Calculated properties

## wurtzite AlN [P63mc], Ti on Al's site next to Zr on Al's site, charge -1, spin 1/2, about Cs symmetry, nucleus: Al with 4 N at 1.87 to 1.88 Å, 2.83 Å from the atom with the most spin, mean of 2 alike
r²SCAN on HSE06 geometries results
remark: the ground state is unsure
aluminum-27 nuclear quadrupole coupling eQV_zz/h: -3.14 MHz
atomic spin population (Voronoi partitioning): 0.041 electrons

## alpha-Al2O3 [R-3c], Cl on O's site next to Cl on O's site, charge +1, spin 1/2, about C1 symmetry, nucleus: Al with 6 O at 1.93 to 2.01 Å, 2.63 Å from the atom with the most spin
DD-PBE0 on HSE06 geometries results
remark: this charge is never the stable one
aluminum-27 nuclear quadrupole coupling eQV_zz/h: -4.06 MHz
atomic spin population (Voronoi partitioning): 0.155 electrons